Q: What does r2SCAN+rVV10 give for an N atom (bonded to C and Ta) of intact adsorbed Ta(NtBu)(NEt2)3 on clean (010)-oriented NiSi surface (Pnma convention, b shorter than a and c) (θ = 0.44 nm⁻²) (remark: the thin slab distorts; the surface is metastable, as it has a lower form)?
A: The bond length N-C is 1.44 Å, the bond length N-Ta is 1.77 Å and the height above the adsorbate-free surface's top heavy atom is 4.7 Å.

Task: estimate the r2SCAN+rVV10 result for an N atom (bonded to 2 C and Ta; one of 4 alike) of intact adsorbed Ta(NMe2)5 on Si(100)-(2×1), with one F on each dimer atom (coverage 0.85 per nm²) (remark: at best metastable, as a reacted form is lower).
Answer: bond length N-C 1.46 Å, bond length N-Ta 2.04 Å and height above the adsorbate-free surface's top heavy atom 2.5 Å

Task: estimate the r2SCAN+rVV10 result for an N atom (bonded to 2 C and Si, and to Si of the surface) of intact adsorbed SiMe3(NMe2) on pristine (10-10) facet of β-phase Si3N4 (θ = 0.76 nm⁻²) (remark: a bond of the surface opens).
Answer: bond length N-C 1.50 Å, bond length N-Si 1.90 Å, bond length N-Si (to the surface) 1.87 Å and height above the adsorbate-free surface's top heavy atom 2.2 Å